First-principles data

* α-Al2O3 (R-3c), N on O's site, charge +5, N relaxed off the site, like an interstitial beside a vacancy: r²SCAN distance from N to O (the 2 nearest O among the neighbors of N and of its starting site) 1.28 Å, stretching force constant between N and O (the 2 nearest O among the neighbors of N and of its starting site) 36.8 eV/Å², distance from N to Al (the 2 nearest Al among the neighbors of N and of its starting site) 2.82 Å, stretching force constant between N and Al (the 2 nearest Al among the neighbors of N and of its starting site) 0.5 eV/Å², distance from N to Al (the 3rd to 4th nearest Al among the neighbors of N and of its starting site) 3.08 Å, stretching force constant between N and Al (the 3rd to 4th nearest Al among the neighbors of N and of its starting site) 0.5 eV/Å²